Calculated properties

At the DFT-HSE06 level, a vacancy on the O sublattice neighboring a vacancy on the O sublattice in rock-salt MgO (charge +1, spin 1/2, about D2h symmetry, nucleus: Mg with 4 O at 2.05 to 2.11 Å, 3.03 Å from the atom with the most spin, mean of 2 alike) (remark: the isotropic part lacks core polarization) shows a principal ²⁵Mg hyperfine value (smallest in size) of 13.3 MHz, a principal ²⁵Mg hyperfine value (middle in size) of 17.0 MHz and a principal ²⁵Mg hyperfine value (largest in size) of 18.6 MHz.
At the DFT-HSE06 level, As on the Si site neighboring Mg on the Si site in α-quartz O2Si (charge 0, spin 1/2, about C1 symmetry, nucleus: Mg with 4 O at 1.81 to 1.92 Å, part of the defect, 1.9 Å from the atom with the most spin) (remark: HSE06, which gave the structure, may spread the hole too far; the isotropic part lacks core polarization) shows a principal ²⁵Mg hyperfine value (smallest in size) of 4.29 MHz, a principal ²⁵Mg hyperfine value (middle in size) of 4.57 MHz and a principal ²⁵Mg hyperfine value (largest in size) of 4.91 MHz.
At the DFT-HSE06 level, Mg on the Sn site in cassiterite (O2Sn) (charge 0, spin 1, about C2v symmetry, nucleus: Mg with 6 O at 2.01 to 2.22 Å, part of the defect, 2.22 Å from the atom with the most spin) (remark: the isotropic part lacks core polarization) shows a principal ²⁵Mg hyperfine value (smallest in size) of 1.30 MHz, a principal ²⁵Mg hyperfine value (middle in size) of 1.41 MHz and a principal ²⁵Mg hyperfine value (largest in size) of 1.72 MHz.